Calculated properties

* low-density a-InGaZnO₄ model with ρ = 5.53 g·cm⁻³, O atom (bonded to 1 In and 2 Ga; 4.00 Å from the defect) at interstitial H (charge +1; as a hydroxyl; nearest metals Zn at 2.5 Å, Ga at 2.5 Å, Zn at 2.5 Å, Ga at 2.7 Å and Zn at 3.0 Å): r2SCAN (remark: not checked against measurements; a learned potential made the glass; without the cell's charged background, about 0.2 eV higher per unit of positive charge; with the core hole its sign may differ) initial-state O 1s binding-energy shift (relative to its element's mean in the defect-free film) 0.36 eV, initial-state O 1s binding-energy shift (relative to the same atom without the defect) 0.38 eV